Hf5NbN6 (R32), neutral niobium antisite on the hafnium site (site 2 of 2), supercell size: 48 atoms, reference: pure elements
functional: HSE06 hybrid DFT
remark: doubtful: it includes the strain energy of another functional's geometry
ΔEf: 1.3 eV

Mg2YPd (Cmcm), (001) surface, 8.2 Å film
functional: r2SCAN meta-GGA
surface energy per unit area: 1.0 J m-2

Sn4Ge2S3Te3 (Pm), neutral interstitial sulfur, 24-atom host supercell
functional: r2SCAN+SOC
calculated largest energy gap near the Fermi level: 0.424 eV
calculated HOMO-LUMO energy gap ΔEHL: 0.424 eV

LaUAs2 (P4/mmm)
functional: r2SCAN+SOC
remark: doubtful: it includes the strain energy of another functional's geometry
enthalpy of mixing ΔH_mix from the Fm-3m end members UAs and LaAs: 112.5 meV atom⁻¹

Ca2PdPtIn (C2)
functional: PET-OMAD-S (machine-learned potential)
transverse sound velocity vt of the polycrystalline aggregate: 1.899 km/s
Debye temperature derived from elastic moduli: 225.5 K

tristrontium dibismuthide (Sr3Bi2) (P-3m1), (11-20) slab, 14.1 Å thick layer
functional: HSEsol
calculated electronic band gap: 0.5 eV

CsTlCu2Cl4 (100) surface (I222), 11.1 Å thick layer
functional: r2SCAN+D3(BJ)-ATM
ionization potential (IP): 5.3 eV

Cr23C6 (Fm-3m), lead replacing chromium (4-fold site), 1 out of 23
functional: HSE06 hybrid DFT
electronic density of states near the Fermi level (within about 0.4 eV): 0.565 states/eV per atom

Nb2CN (Cmc21), boron replacing nitrogen, 1 out of 8
functional: r2SCAN meta-GGA
cell parameter a: 5.726 angstrom
cell length b: 6.042 angstrom
lattice constant c: 5.234 angstrom
avg. dopant–NN distance (6 neighbors): 2.287 angstrom
ΔV/V (per-atom volumes): 1.227 %

In7GaSe8 (R3m)
functional: PET-MAD-S 1.6+D3(BJ) (machine-learned potential)
E_form: -0.7 eV atom⁻¹

ScTiN (Pnma), (100) surface, 8.0 Å film
functional: r2SCAN meta-GGA
remark: doubtful: the cells may differ in a second way, such as a distortion that only some of them made, so their differences needn't come from the stated change
WF: 3.2 eV

Sc6PtSe2 (P-62m)
functional: r2SCAN meta-GGA
cell parameter a: 7.514 angstrom
lattice constant c: 3.718 angstrom
density: 5.688 g/cm3
average nearest-neighbor distance ⟨dNN⟩: 2.805 angstrom
shortest interatomic contact: 2.674 angstrom